Simulation summary

Si(100)-(2×1), with one H on each dimer atom, etch step Cl2(g) → Cl (held as an anion, near the surface but with no covalent bond to it) + Cl (on its neighbour Si), with the surface's Si-Si parted (the first reaction of Cl2 near the Si-Si back bond of (*Si)2(*SiH)SiCl), 1.18 nm² cell; RPBE//r2SCAN+rVV10 (remark: r2SCAN+rVV10 missed its lab check on barriers; a lower path may exist; a structure isn't fully relaxed; another bond may react more easily); activation barrier (from the adsorbed state) 0.81 eV; transition-state energy (relative to the separated reactants) 0.93 eV; reverse barrier 0.61 eV; overall barrier (largest rise from any state to a later one) 0.93 eV
Si₀.₅Ge₀.₅(100) with coadsorbed OH (on every dimer Si) and H (on every dimer Ge) in an alternating-side pattern along the row, etch step (*Ge)2(*GeH)Si(OH) + HF(g) + H2O(g) → (*Ge)2SiF(OH) + *GeH2 + H2O(g) (HF breaking the Si-Ge dimer bond, with H2O as the proton's relay), at the Si that starts bonded to O at 1.66, Ge at 2.39, Ge at 2.39 and Ge at 2.46 Å, whose 2.46 Å bond breaks, 1.22 nm² cell; HSE06-D3(BJ)//r2SCAN+rVV10 (remark: r2SCAN+rVV10 missed its lab check on barriers; one random arrangement of the alloy); activation barrier (from the adsorbed state) 0.98 eV; transition-state energy (relative to the separated reactants) -0.23 eV; reverse barrier (from an intermediate) 1.58 eV; overall barrier (largest rise from any state to a later one, desorption included) 0.98 eV